crystal; symmetry; method; high-frequency relative permittivity; ionic part of the relative permittivity; index of refraction; birefringence Δn; electronic zero-frequency reflectivity R(0); electronic polarizability [Å³ per formula unit]
triclinic Y11Nb3O24; P1; DFT (r2SCAN); 4.27; 19.1; 2.07; 0.061; 0.121; 63.3